Q: What does r2SCAN give for a Zn atom (neighbours O at 1.87, 1.91 and 1.99 Å; H at 1.74 Å; nearest metal Ga at 2.84 Å; 1.74 Å from the defect) at interstitial H (charge 0; as H on metal; nearest metals Zn at 1.7 Å, Zn at 1.8 Å, In at 3.0 Å, Zn at 3.1 Å and Ga at 3.5 Å) in low-density non-crystalline InGaZnO4 (mass density 5.24 g/cm³) (remark: a learned potential made the glass; the structure isn't a minimum in HSE06; the isotropic part lacks core polarization; this form is never the stable one in HSE06)?
A: The contact hyperfine coupling to the Zn-67 nucleus is -17.8 MHz, the principal ⁶⁷Zn hyperfine coupling constant of smallest magnitude is 6.1 MHz, the ⁶⁷Zn HFC tensor principal value of intermediate magnitude is -25.4 MHz and the largest-magnitude ⁶⁷Zn A-tensor principal component is -34.2 MHz.

Task: estimate the LAK on r2SCAN geometries result for a Zn atom (neighbours O at 1.90, 1.97, 2.03 and 2.08 Å; nearest metal Zn at 2.99 Å; 3.94 Å from the defect) at interstitial H (charge 0; as H on metal; nearest metals Zn at 1.7 Å, Zn at 1.8 Å, Zn at 1.9 Å, Zn at 2.8 Å and Zn at 3.5 Å) in amorphous gallium zinc oxide with an atomic Ga:Zn ratio of 1:2 (remark: a learned potential made the glass; the structure isn't a minimum in HSE06; the isotropic part lacks core polarization; this form is never the stable one in HSE06).
Answer: contact hyperfine coupling to the Zn-67 nucleus -8.2 MHz, principal ⁶⁷Zn hyperfine coupling constant of smallest magnitude -4.7 MHz, ⁶⁷Zn HFC tensor principal value of intermediate magnitude -9.5 MHz and largest-magnitude ⁶⁷Zn A-tensor principal component -10.2 MHz

Task: estimate the LAK on r2SCAN geometries result for a Zn atom (neighbours O at 1.85, 1.87 and 2.24 Å; nearest metal Zn at 2.67 Å; 2.44 Å from the defect) at an O vacancy (charge +1; the missing O was bonded to 2 In and 2 Zn; nearest metals In at 2.0 Å, Zn at 2.4 Å, In at 2.5 Å, Zn at 2.7 Å and Zn at 2.8 Å) in amorphous indium zinc oxide with an atomic In:Zn ratio of 1:3 (remark: not checked against measurements; a learned potential made the glass; it may ionize in a larger cell; the isotropic part lacks core polarization; this form is never the stable one in HSE06).
Answer: contact hyperfine coupling to the Zn-67 nucleus 41.2 MHz, principal ⁶⁷Zn hyperfine coupling constant of smallest magnitude 33.6 MHz, ⁶⁷Zn HFC tensor principal value of intermediate magnitude 40.3 MHz and largest-magnitude ⁶⁷Zn A-tensor principal component 49.6 MHz

Task: estimate the LAK on r2SCAN geometries result for a Zn atom (neighbours O at 1.98, 1.99, 2.02 and 2.09 Å; nearest metal Ga at 2.98 Å; 4.38 Å from the defect) at an O vacancy (charge +1; the missing O was bonded to 4 Zn; nearest metals Zn at 1.9 Å, Zn at 1.9 Å, Zn at 2.1 Å, Zn at 2.8 Å and Ga at 3.3 Å) in amorphous gallium zinc oxide with an atomic Ga:Zn ratio of 1:1 (remark: not checked against measurements; a learned potential made the glass; the isotropic part lacks core polarization; this form is never the stable one in HSE06).
Answer: contact hyperfine coupling to the Zn-67 nucleus 12.9 MHz, principal ⁶⁷Zn hyperfine coupling constant of smallest magnitude 12.3 MHz, ⁶⁷Zn HFC tensor principal value of intermediate magnitude 12.7 MHz and largest-magnitude ⁶⁷Zn A-tensor principal component 13.8 MHz

Task: estimate the LAK on r2SCAN geometries result for a Zn atom (neighbours O at 1.92, 1.95 and 2.03 Å; nearest metal Zn at 2.98 Å; 1.91 Å from the defect) at an O vacancy (charge +1; the missing O was bonded to 2 Ga and 1 Zn; nearest metals Zn at 1.9 Å, Ga at 1.9 Å, Ga at 2.5 Å, Ga at 3.1 Å and Ga at 3.2 Å) in amorphous gallium zinc oxide with an atomic Ga:Zn ratio of 2:1 (remark: not checked against measurements; a learned potential made the glass; the isotropic part lacks core polarization; this form is never the stable one in HSE06).
Answer: contact hyperfine coupling to the Zn-67 nucleus 117 MHz, principal ⁶⁷Zn hyperfine coupling constant of smallest magnitude 108 MHz, ⁶⁷Zn HFC tensor principal value of intermediate magnitude 112 MHz and largest-magnitude ⁶⁷Zn A-tensor principal component 130 MHz

Task: estimate the HSE06 on r2SCAN geometries result for a Zn atom (neighbours O at 1.88, 1.92, 2.00 and 2.00 Å; nearest metal Ga at 2.81 Å; 4.59 Å from the defect) at an O vacancy (charge +1; the missing O was bonded to 2 Ga and 1 Zn; nearest metals Ga at 1.6 Å, Ga at 1.8 Å, Zn at 2.5 Å, Ga at 3.4 Å and Zn at 3.5 Å) in non-crystalline In–Ga–Zn oxide with [In]:[Ga]:[Zn] = 1:3:6 (remark: not checked against measurements; a learned potential made the glass; the isotropic part lacks core polarization; this form is never the stable one in HSE06).
Answer: contact hyperfine coupling to the Zn-67 nucleus 4.8 MHz, principal ⁶⁷Zn hyperfine coupling constant of smallest magnitude 4.1 MHz, ⁶⁷Zn HFC tensor principal value of intermediate magnitude 4.2 MHz and largest-magnitude ⁶⁷Zn A-tensor principal component 6.1 MHz

Q: What does LAK on r2SCAN geometries give for a Zn atom (neighbours O at 1.93, 1.95 and 1.95 Å; nearest metal Zn at 2.85 Å; 1.87 Å from the defect) at an O vacancy (charge +1; the missing O was bonded to 4 Zn; nearest metals Zn at 1.9 Å, Zn at 1.9 Å, Zn at 2.7 Å, Zn at 2.7 Å and Zn at 3.4 Å) in non-crystalline In–Ga–Zn oxide with [In]:[Ga]:[Zn] = 1:1:4 (remark: not checked against measurements; a learned potential made the glass; it may ionize in a larger cell; the isotropic part lacks core polarization; this form is never the stable one in HSE06)?
A: The contact hyperfine coupling to the Zn-67 nucleus is 97.0 MHz, the principal ⁶⁷Zn hyperfine coupling constant of smallest magnitude is 87.0 MHz, the ⁶⁷Zn HFC tensor principal value of intermediate magnitude is 92.0 MHz and the largest-magnitude ⁶⁷Zn A-tensor principal component is 113 MHz.

Q: What does LAK on r2SCAN geometries give for a Zn atom (neighbours O at 1.97, 1.97, 2.03 and 2.09 Å; H at 1.82 Å; nearest metal In at 2.90 Å; 1.82 Å from the defect) at interstitial H (charge 0; as H on metal; nearest metals Zn at 1.8 Å, Zn at 1.8 Å, Zn at 2.9 Å, Zn at 3.1 Å and In at 3.6 Å) in amorphous In-Zn oxide (In:Zn = 1:1) (remark: a learned potential made the glass; the isotropic part lacks core polarization; this form is never the stable one in HSE06)?
A: The contact hyperfine coupling to the Zn-67 nucleus is -45.0 MHz, the principal ⁶⁷Zn hyperfine coupling constant of smallest magnitude is -30.3 MHz, the ⁶⁷Zn HFC tensor principal value of intermediate magnitude is -49.1 MHz and the largest-magnitude ⁶⁷Zn A-tensor principal component is -55.7 MHz.